CaRuCuSi2 (I-4m2) by PET-OMat-S (machine-learned potential) -> heat of formation -0.50 eV/atom
Ca6W2N6O (R-3), under 9 GPa pressure by AM05 -> calculated band gap 1.07 eV
C51H33Cl3O4S4 (P1) by r2SCAN+D3(BJ) (remark: doubtful: the cell isn't fully relaxed) -> hole conductivity effective mass (directional harmonic mean) 4.182 m₀
Mg2In3MnS8 (R-3m) by GGA-PBEsol -> density of states within about 0.4 eV of the Fermi energy 0.171 states/eV per atom, spin polarization near the Fermi level 65.05 %, maximum local spin moment 3.647 Bohr magnetons